DFT-r2SCAN run on HP3-SiS2, temperature: 600 K finished: median phonon mean free path for heat conduction = 20 nm, median heat-carrier speed = 2.9 km s⁻¹, median lifetime of the phonons responsible for heat conduction = 6.7 ps
DFT-r2SCAN run on Na3SbO4 (space group No. 13), temperature: 600 K finished: median phonon mean free path for heat conduction = 7.1 nm, median heat-carrier speed = 3.4 km s⁻¹, median lifetime of the phonons responsible for heat conduction = 2.1 ps
DFT-r2SCAN run on La2OS2 (space group Cmc21), at 600 K finished: median phonon mean free path for heat conduction = 10 nm, median heat-carrier speed = 2.4 km s⁻¹, median lifetime of the phonons responsible for heat conduction = 3.7 ps
r²SCAN+rVV10 run on InGeAsS (space group P3m1), at 300 K finished: median phonon mean free path for heat conduction = 70 nm, median heat-carrier speed = 2.0 km s⁻¹, median lifetime of the phonons responsible for heat conduction = 33 ps
DFT-r2SCAN run on Cu2O(SeO3)-II, temperature: 300 K finished: median phonon mean free path for heat conduction = 41 nm, median heat-carrier speed = 2.2 km s⁻¹, median lifetime of the phonons responsible for heat conduction = 16 ps
DFT-r2SCAN run on MnCu7 (space group Fm-3m), at 300 K finished: median phonon mean free path for heat conduction = 6.8 nm, median heat-carrier speed = 2.3 km s⁻¹, median lifetime of the phonons responsible for heat conduction = 3.2 ps
DFT-r2SCAN run on LaS2 (space group No. 62), temperature: 600 K finished: median phonon mean free path for heat conduction = 9.9 nm, median heat-carrier speed = 2.6 km s⁻¹, median lifetime of the phonons responsible for heat conduction = 4.0 ps
DFT-r2SCAN run on Hf3Ge2 (space group No. 127), temperature: 600 K finished: median phonon mean free path for heat conduction = 37 nm, median heat-carrier speed = 2.5 km s⁻¹, median lifetime of the phonons responsible for heat conduction = 15 ps